DFT results

diffusion of the interstitial B along the (103)[010] symmetric tilt grain boundary in C11b WSi2 / GGA-PBEsol (remark: not checked against measurements) / defect formation energy at the boundary minus that of the same defect in bulk WSi2 -1.51 eV
diffusion of the interstitial O along the coincidence interface of tetragonal WSi2(110) with Ta-terminated WC-type TaN(0001), matched at 4:9 surface cells, rotated by 0.2°, TaN strained by 3.1% and 2.3% / GGA-PBEsol (remark: the same calculation in r2SCAN missed its lab check; an idealized interface) / defect formation energy at the boundary minus that of the same defect in bulk WSi2 -4.07 eV